Calculated properties

amorphous 1:1:4 indium-gallium-zinc oxide, free of defects by LAK on r2SCAN geometries (remark: such values missed their lab check; a learned potential made the glass) -> mean size of the quadrupole coupling C_Q of ⁶⁷Zn, highest of 6 quenched samples 22.7 MHz, 1σ configurational spread of the mean ⁶⁷Zn quadrupole coupling magnitude C_Q among 6 quenched configurations 1.6 MHz, gallium-71 mean absolute C_Q (average of 6 quenched samples) 14.5 MHz, average magnitude of the ⁷¹Ga quadrupole coupling constant C_Q, minimum of 6 quenched samples 12.0 MHz, gallium-71 mean absolute C_Q (max of 6 quenched samples) 15.6 MHz, 1σ sample-to-sample spread in the mean absolute ⁷¹Ga quadrupolar coupling constant C_Q across 6 quenched samples 1.4 MHz
amorphous In-Zn-O with In:Zn = 1:3, 54 Zn atoms, undefected host, quenched structure no. 7 by r2SCAN with semicore states (remark: such values missed their lab check; a learned potential made the glass) -> average absolute nuclear quadrupole coupling constant C_Q of ⁶⁷Zn across all sites 19.5 MHz, site-averaged magnitude of the ⁶⁷Zn NMR quadrupolar coupling C_Q (45 sites with 4 O in the first coordination shell) 19.0 MHz, site-averaged magnitude of the ⁶⁷Zn NMR quadrupolar coupling C_Q (8 sites with 5 O in the first coordination shell) 19.5 MHz
amorphous Ga-Zn oxide (Ga:Zn = 1:2), 48 Zn atoms, defect-free, quenched sample 4 by LAK on r2SCAN geometries (remark: such values missed their lab check; a learned potential made the glass) -> average absolute nuclear quadrupole coupling constant C_Q of ⁶⁷Zn across all sites 26.3 MHz, site-averaged magnitude of the ⁶⁷Zn NMR quadrupolar coupling C_Q (4 sites with 3 O in the first coordination shell) 52.0 MHz, site-averaged magnitude of the ⁶⁷Zn NMR quadrupolar coupling C_Q (36 sites with 4 O in the first coordination shell) 24.3 MHz, site-averaged magnitude of the ⁶⁷Zn NMR quadrupolar coupling C_Q (8 sites with 5 O in the first coordination shell) 22.3 MHz
amorphous 10:1:1 indium-gallium-zinc oxide, 6 Zn atoms, undefected host, quenched structure no. 6 by r2SCAN with semicore states (remark: such values missed their lab check; a learned potential made the glass) -> average absolute nuclear quadrupole coupling constant C_Q of ⁶⁷Zn across all sites 19.5 MHz, site-averaged magnitude of the ⁶⁷Zn NMR quadrupolar coupling C_Q (4 sites with 4 O in the first coordination shell) 20.8 MHz